Simulation summary

Formula & Space group & Functional & Result \\
\hline
MgAlON & Pca2$_{1}$ & r²SCAN & refractive index for light polarized along the a axis 1.868; refractive index for light polarized along the b axis 1.835; n$_{c}$ 1.901 \\
Rb$_{2}$Ga$_{2}$P$_{2}$S$_{9}$ & Pmn2$_{1}$ & r2SCAN and r2SCAN+rVV10 & refractive index for light polarized along the a axis 1.994; refractive index for light polarized along the b axis 1.957; n$_{c}$ 1.985 \\
beta-Hg(IO$_{3}$)$_{2}$ & - & r2SCAN and r2SCAN+rVV10 & index of refraction (polarization at polar angle 54° from z, azimuth 180° from x) 2.070; index of refraction (polarization at polar angle 36° from z, azimuth 0° from x) 2.114; refractive index for light polarized along the b axis 2.174 \\
AlPS4 & P222 & r2SCAN and r2SCAN+rVV10 & refractive index for light polarized along the a axis 1.967; refractive index for light polarized along the b axis 1.992; n$_{c}$ 1.897 \\
gamma-Ag$_{3}$SI & - & r²SCAN & n (E ⊥ c) 2.719; n$_{c}$ 2.707 \\
SiNF & Pmn2$_{1}$ & r²SCAN & refractive index for light polarized along the a axis 1.756; refractive index for light polarized along the b axis 1.563; n$_{c}$ 1.733 \\
Pb$_{4}$SeBr$_{6}$ & Imm2 & r²SCAN & refractive index for light polarized along the a axis 2.550; refractive index for light polarized along the b axis 2.453; n$_{c}$ 2.438 \\
CsSmGeS$_{4}$ & P2$_{1}$2$_{1}$2$_{1}$ & r2SCAN and r2SCAN+rVV10 & refractive index for light polarized along the a axis 2.215; refractive index for light polarized along the b axis 2.171; n$_{c}$ 1.975 \\